{"formula": "CdTcO4Cl", "sg": "C2/m", "xc": "r²SCAN shifted to the HSE06 gap", "onset of direct absorption at 1 per μm [eV]": 3.69, "computed onset above band gap [eV]": 0.17, "onset of direct absorption at 10 per μm [eV]": 4.15, "direct absorption at 589 nm [per μm]": 0.00, "efficiency of an ideal solar cell 0.5 μm thick by direct absorption [%]": 0.7}
{"formula": "NH4MnCl3", "sg": "P21/c", "xc": "r²SCAN+U+rVV10 shifted to the HSE06 gap", "onset of direct absorption at 1 per μm [eV]": 5.36, "computed onset above band gap [eV]": 0.02, "onset of direct absorption at 10 per μm [eV]": 5.54, "direct absorption at 589 nm [per μm]": 0.00, "efficiency of an ideal solar cell 0.5 μm thick by direct absorption [%]": 0.0}
{"formula": "C16H10BrNO2", "sg": "P-1", "xc": "r²SCAN+rVV10 shifted to the HSE06 gap", "onset of direct absorption at 1 per μm [eV]": 3.54, "computed onset above band gap [eV]": 0.27, "onset of direct absorption at 10 per μm [eV]": 4.17, "direct absorption at 589 nm [per μm]": 0.00, "efficiency of an ideal solar cell 0.5 μm thick by direct absorption [%]": 0.7}
{"formula": "Mn3SnBr8", "sg": "R-3m", "xc": "r²SCAN+U+rVV10 shifted to the HSE06 gap", "onset of direct absorption at 1 per μm [eV]": 3.79, "computed onset above band gap [eV]": 0.36, "onset of direct absorption at 10 per μm [eV]": 4.15, "direct absorption at 589 nm [per μm]": 0.00, "efficiency of an ideal solar cell 0.5 μm thick by direct absorption [%]": 0.3}